Calculations on PbSiF6 (lead fluorosilicate) (space group R-3) with DFT (LDA) yield a volume of 12.5 Å3/atom.
Calculations on CdZnSSe (space group R3m) with DFT-PBEsol yield a calculated density of 5.127 g/cc, an average distance from each atom to its closest neighbor of 2.437 Å, a length of lattice vector a of 4.014 Å, a lattice parameter c of 20.11 Å and a ⟨d⟩ from the Zn site to its 4 NNs of 2.414 Å.
Calculations on Sc2PbSnO6 (space group R3) with DFT-PBEsol yield a formation energy from the elements of -2.52 eV/atom.
With GFN1-xTB (tight binding), we obtain for Ga2Al3P2As3 (space group Imm2) (-3% biaxial strain in the (100) plane) a volume of 21.4 Å3/atom.
Calculations on BaPbZr2O6 (space group Pmm2) (+1% uniaxial strain along [001]) with DFT-PBEsol yield a longest Zr bond length in the first coordination shell of 2.192 Å and a strain averaged over the two transverse directions of -0.251 %.
Calculations on AgCu2 (space group P-3m1) with PET-OMAD-S (machine-learned potential) yield a formation energy from the elements of 0.11 eV/atom.
Calculations on La2TaNbO8 (space group C2) (-1.5% biaxial strain in the (100) plane) with PET-OMat-S+D3(BJ) (machine-learned potential) yield a strain energy of 3.651 meV atom⁻¹ and a half-trace of the in-plane stress tensor (compression negative) of -2.978 GPa.
With revPBE, we obtain for cubic perovskite lanthanum ferrite a magnetization M of 0.65 μ_B/atom. In experiments on LaFeO3 (orthorhombic perovskite, Pnma), the saturation moment per atom is 0.0088 μB (single crystal, in a saturating field, weak ferromagnetic moment of canted antiferromagnet, bulk).
With DFT-PBEsol, we obtain for Sc3AlO6 (space group R32) (remark: doubtful) an effective mass of electrons of 5.41 m0.
Calculations on Zn2SeTe (space group P3m1) with DFT-PBEsol yield a softest optical mode frequency at q = 0 (negative if unstable) of 43.27 cm^-1.
Calculations on Ge2ZrTiO6 (space group P4/mmm) with DFT-PBEsol yield a volume of 12.6 Å3/atom.
Calculations on Ge3CoAs3 (space group P21) with DFT-PBE yield a formation energy from the elements of -0.12 eV/atom.